SrBi2O6 [P-31m]; r2SCAN+D4; static permittivity: 10.7
SrV2O6 [C2/m], at 6 GPa; r2SCAN+D3(BJ); static permittivity: 21.4
KLiMgS2 [I-4m2]; GGA-PBEsol; static permittivity: 11.2
Cs2WO2S2 [C2/c], -2.25% biaxial strain in the (001) plane; GGA-PBEsol; static permittivity: 6.1
MgSnZn2Te4 [I-4]; GGA-PBEsol; static permittivity: 14.1
Ag3NbS3Se [R3m]; GGA-PBEsol; static permittivity: 5.9
LaSeO3Cl [P2_1/m]; GGA-PBEsol; static permittivity: 9.4
NaBaHgSb [F-43m]; GGA-PBEsol (remark: doubtful); static permittivity: 36.2